DFT results

Q: What does r2SCAN+rVV10 give for delafossite PtCoO2(0001) on an orthorhombic Si2CN4(100) substrate?
A: The minimum interfacial distance is 2.01 Å and the interface dipole Δ is 0.0562 eV.

Q: What does r2SCAN+rVV10 give for face-centered cubic Al(100) on a cubic CaS(100) substrate?
A: The minimum interfacial distance is 2.72 Å and the interface dipole Δ is 1.58 eV.

Task: estimate the r2SCAN+rVV10 result for Fm-3m Cu(111) on F-43m CdSe(111)A, fit 3.
Answer: minimum interfacial distance 2.27 Å and interface dipole Δ -0.251 eV

Task: estimate the r2SCAN+rVV10 result for cubic RbAu(110) on a cubic Ge(100) substrate, lattice match 3.
Answer: minimum interfacial distance 2.46 Å and interface dipole Δ -2.05 eV